Simulation summary

ScPd2Ag intermetallic (P4/mmm, No. 123) was studied in rVV10, where its enthalpy of formation equals -0.67 eV atom⁻¹.
Within HSE, barium arsenide (Ba3As2) (P-3m1, No. 164) is found to have an enthalpy of formation of -1.24 eV atom⁻¹.
Fe7Ga intermetallic (I4/mmm, No. 139) was studied in GGA-PBEsol, where its enthalpy of formation equals -0.05 eV atom⁻¹.
the tin hafnium telluride Sn2HfTe6 (C2/m, No. 12) was studied in optB86b-vdW (remark: doubtful: it includes the strain energy of another functional's geometry), where its enthalpy of formation equals -0.31 eV atom⁻¹.
Within DFT-LDA, Li2Nb2Se3Te (P3m1, No. 156) is found to have an enthalpy of formation of -1.05 eV atom⁻¹.
Within HSE, Ba2FLuO3 (P4/nmm, No. 129) is found to have an enthalpy of formation of -3.31 eV atom⁻¹.
MoRe2S4SeTe (Cm, No. 8) was studied in rVV10, where its enthalpy of formation equals -0.46 eV atom⁻¹.
Ga2AlAsSe2S (Cm) was studied in r²SCAN, where its enthalpy of formation equals -0.76 eV atom⁻¹.
sulfur dioxide (SO2) (Ima2, No. 46) was studied in HSE (remark: doubtful: it includes the strain energy of another functional's geometry), where its enthalpy of formation equals -0.96 eV atom⁻¹.
the barium cadmium copper phosphide BaCdCu2P2 (P-3m1, No. 164) was studied in PET-OMat-S (machine-learned potential), where its enthalpy of formation equals -0.38 eV atom⁻¹.
Within GGA-PBEsol, ordered Cu3In0.5Al0.5 (P-6m2, No. 187) is found to have an enthalpy of formation of -0.08 eV atom⁻¹.
3R-copper aluminum oxide was studied in RPA@r²SCAN, where its enthalpy of formation equals -2.37 eV atom⁻¹.